Computed values

Q: What does LDA give for InAlS<sub>2</sub> (C2/m) (remark: doubtful: it includes the strain energy of another functional's geometry)?
A: The structural energy difference relative to the I4/mcm form is 73.37 meV atom⁻¹.

Task: estimate the HISS result for FeGe<sub>2</sub> (iron digermanide) (P4<sub>2</sub>/mnm) (remark: doubtful: it includes the strain energy of another functional's geometry).
Answer: structural energy difference relative to the I4/mcm form 287.2 meV atom⁻¹

Q: What does r2SCAN+rVV10 give for 1T-stannic selenide (P-3m1)?
A: The structural energy difference relative to the I4/mcm form is -213.1 meV atom⁻¹.

Task: estimate the LDA result for InAlTe<sub>2</sub> (Pnma).
Answer: structural energy difference relative to the I4/mcm form 74.85 meV atom⁻¹